First-principles data

[PET-MAD-S 1.6+D3(BJ) (machine-learned potential)] W2MoS4Se2 in No. 8, free-standing 2D crystal, 1-layer: formation energy = -0.8 eV/atom
[PET-OMat-S (machine-learned potential)] ScGa3Al2N6 in No. 8: formation energy = -1.0 eV/atom
[DFT-PBE] TiTaC2 in R-3m (remark: doubtful: it includes the strain energy of another functional's geometry): formation energy = -0.9 eV/atom
[vdW-DF-cx] Co2SiGe in No. 4: formation energy = -0.4 eV/atom
[rev-vdW-DF2] Mo3ReS5Se3 in No. 6: formation energy = -0.7 eV/atom
[PET-OMat-S (machine-learned potential)] GeSi5 in No. 44: formation energy = 0.0 eV/atom
[PET-OMat-S (machine-learned potential)] CrFeCoSi in F-43m: formation energy = -0.2 eV/atom
[DFT-PBEsol] 1H-CaAlSi: formation energy = -0.4 eV/atom
[WC] SrPd2Ge2 in No. 139 (remark: doubtful: it includes the strain energy of another functional's geometry): formation energy = -0.8 eV/atom
[DFT (LDA)] InGaAl2PN3 in Pm (remark: doubtful: it includes the strain energy of another functional's geometry): formation energy = -0.7 eV/atom
[PBE+D3(BJ)] Cr2MoS6 in No. 12: formation energy = -0.7 eV/atom
[SCAN] W12TaMo in No. 2 (remark: doubtful: it includes the strain energy of another functional's geometry): formation energy = 0.0 eV/atom
[DFT (LDA)] AlIn2Ga9Se12 in No. 157 (remark: doubtful: it includes the strain energy of another functional's geometry): formation energy = -0.5 eV/atom
[DFT-r2SCAN] Sr6SnGeO2 in P4/mmm (remark: doubtful: it includes the strain energy of another functional's geometry): formation energy = -1.6 eV/atom
[PW91] AgAuSSe in No. 160 (remark: doubtful: it includes the strain energy of another functional's geometry): formation energy = 0.1 eV/atom
[DFT-PBEsol] Sn3CSi8 in No. 8: formation energy = 0.2 eV/atom
[DFT (LDA)] Ga5N2P2As in No. 160: formation energy = -0.2 eV/atom
[PET-MAD-S 1.6 (machine-learned potential)] Al4PSbAs2 in No. 8: formation energy = -0.5 eV/atom
[DFT-PBEsol] Cd4Te3Se in No. 186: formation energy = -0.4 eV/atom
[PET-OMat-S (machine-learned potential)] IrNiGeSi in No. 26: formation energy = -0.4 eV/atom
[PET-MAD-S 1.6 (machine-learned potential)] InBPAs in P3m1: formation energy = 0.0 eV/atom
[AM05] CsRb4Ca2As3 in No. 139: formation energy = -0.6 eV/atom
[DFT-PBEsol] Al3BN4 in No. 215: formation energy = -1.3 eV/atom
[revPBE] zinc-blende MgO (remark: doubtful: it includes the strain energy of another functional's geometry): formation energy = -2.4 eV/atom; vs experiment: MgO (periclase, Fm-3m): formation enthalpy -601.7 kJ/mol (298 K, coarse crystals)